Simulation summary

the reaction CH2CHCH* → CH2CHC* + H* on Ir(111) by optB88-vdW//rev-vdW-DF2 (remark: the same calculation in rev-vdW-DF2 missed its lab check) → reaction barrier measured from the adsorbed reactant 0.38 eV
5-layer stack of WSe2 in AbA BcB CaC BcB CbC stacking, registry given bottom first, anions in caps by LDA (remark: not checked against measurements; the LDA lacks long-range dispersion) → layer-layer binding energy per vdW interface 12.69 meV Å⁻²
gas-phase reaction MoOF4 + Si(OH)2(OSiH3)2 → Mo(OSi(OH)(OSiH3)2)(OH)F4, second reactant: a molecular model of a geminal silanol; surface modeled: silica by ωB97X-D3(BJ) → H–O distance in the product (broken bond) 3.45 angstrom, H–O Mayer bond order in the product (broken bond) 0.00, d(Mo–O) of the new bond in the product 1.79 angstrom, Mo–O Mayer bond order in the product (new bond) 1.16, d(H–O) of the new bond in the product 0.97 angstrom, H–O Mayer bond order in the product (new bond) 0.93
In2O3 with an amorphous structure, O atom (bonded to 4 In; 3.33 Å from the defect) at an O vacancy holding one H (charge +1; as H on metal; the missing O was bonded to 3 In; nearest metals In at 1.9 Å, In at 2.3 Å, In at 2.4 Å, In at 3.4 Å and In at 4.0 Å) by LAK on r2SCAN geometries (remark: such values missed their lab check; a learned potential made the glass) → C_Q(¹⁷O) 4.32 MHz
bare TiN(100) slab, reaction [C2H5O]* + Ru(EtCp)2 → EtCp* + [C2H5O]Ru(EtCp) (Ru(EtCp)2 = bis(ethylcyclopentadienyl)ruthenium) at a full inhibitor layer of ethanol (bound by EtOH → C2H5O* + ½ H2; 6.7 per nm²), less one molecule per cell,, in-plane cell area 1.78 nm², pressure of the gas 10 Pa by transition-state theory on optB88-vdW//r2SCAN+rVV10 (remark: not checked against measurements; a lower path may exist; from a constrained structure, not a true saddle; its electronic state is in doubt; the final products' energy is unknown; with estimated vibrations) → log10(r_net / s⁻¹) per site at 150 °C, competing reactions neglected -62.3, log10(r_net / s⁻¹) per site at 250 °C, competing reactions neglected -50.6, log10(r_net / s⁻¹) per site at 350 °C, competing reactions neglected -42.6
the gas-phase dissociative ionization e⁻ + GeBr4 → GeBr3 + Br⁺ + 2 e⁻ by r2SCAN-D4//ωB97X-D3(BJ) (remark: not checked against measurements) → thermochemical threshold at 0 K 14.80 eV
Si-terminated HfSi(210) (lattice constants b < c < a) with adsorbed SiClI by rev-vdW-DF2 → shortest Cl–Hf bond length between adsorbate and surface 2.63 angstrom, shortest Si–Hf bond length between adsorbate and surface 2.58 angstrom, shortest I–Hf bond length between adsorbate and surface 2.99 angstrom, length of the Cl–Si bond in the adsorbed state 2.28 angstrom, length of the Si–I bond in the adsorbed state 2.69 angstrom
TaRh2 (space group Pnma), relaxed using the r2SCAN functional, b the shortest axis and c the longest by PBEsol + Boltzmann transport with a constant relaxation time (remark: the same calculation in r2SCAN missed its lab check on Hall coefficients for a constant mean free path) → normal Hall coefficient at 295 K (low field along a, negative for n-type conduction) 6.81 ×10⁻¹⁰ m³/C, ordinary Hall effect (OHE) coefficient in a weak b-axis magnetic field at 295 K (negative for electrons) 11.1 ×10⁻¹⁰ m³/C, ordinary Hall coefficient R0 in the low-field limit (T = 295 K, H ∥ c, negative for electrons) 16.3 ×10⁻¹⁰ m³/C, directional mean of the ordinary Hall coefficient for ωcτ ≪ 1 at 295 K (RH < 0 for electrons) 11.4 ×10⁻¹⁰ m³/C
Cu adatom at a close-packed step on Cu(100) with Mn at alternate step-edge sites by PBEsol (remark: the same calculation in r2SCAN+rVV10 missed its lab check on metal adatoms; the added element's arrangement is assumed) → adatom adsorption energy at the lower step edge, referenced to the isolated atom (negative if bound) -3.873 eV
sinoite (disilicon dinitride oxide), Ti diffusing interstitially, path: the lowest for long-range travel along one line, charge +2 by PBEsol (remark: not checked against measurements) → diffusion energy barrier 0.92 eV
C-for-Se substitution in a freestanding 1T-phase HfSe2 monolayer by HSE06 (remark: depends on the cell's size; a lower bound, as the guest's own compounds aren't counted; not checked against measurements) → neutral formation energy, Hf-rich, with C from graphite 2.40 eV, neutral formation energy, Se-rich, with C from graphite 4.73 eV
Sr + In system (two neutral atoms in free space), best candidate found for the electronic ground state by scalar-relativistic r2SCAN → excitation energy from the lowest to the next electron configuration found at 1.3 Å 0.28 eV, excitation energy from the lowest to the next electron configuration found at 1.4 Å 0.19 eV, excitation energy from the lowest to the next electron configuration found at 1.5 Å 0.09 eV, excitation energy from the lowest to the next electron configuration found at 1.8 Å 0.21 eV, excitation energy from the lowest to the next electron configuration found at 2 Å 0.47 eV, excitation energy from the lowest to the next electron configuration found at 2.2 Å 0.79 eV
surface reaction NbF2* + H* → NbF* + HF* on the Si-terminated NbSi2(10-12) surface by harmonic transition-state theory on RPBE//rev-vdW-DF2 (remark: the saddle is only one stage's, and another may be higher; DFT didn't follow the whole path; the saddle is mainly another motion than the bond's breaking) → 300 °C reverse rate constant per site at unit coverages, log10(k/s⁻¹) 8.7
the reaction MoO2Br2* + Si* → MoO2Br* + SiBr* on Mo(110) by rev-vdW-DF2 (remark: this method missed its lab check; a lower path, on which other bonds change too, may exist) → energy barrier measured from the isolated adsorbed reactants 1.20 eV
magnesium oxide, B replacing Mg (BMg), charge 0, spin 1/2, about C3v symmetry, nucleus: B with 3 O at 1.53 Å and 3 Mg at 2.53 Å, part of the defect and with the most spin by PBEsol on HSE06 geometries → isotropic ¹¹B hyperfine coupling constant 574 MHz, axial part b of the boron-11 hyperfine tensor (where A∥ = a + 2b) 30.4 MHz, ¹¹B nuclear quadrupole coupling eQV_zz/h -0.78 MHz, local spin population from Voronoi analysis 0.551 electrons
gaseous Si(nPr)(OMe)3, name: trimethoxy(propyl)silane by r2SCAN-D4//ωB97X-D3(BJ) (remark: not checked against measurements) → vertical ionisation energy (VIE) 9.07 eV, IE_ad 8.56 eV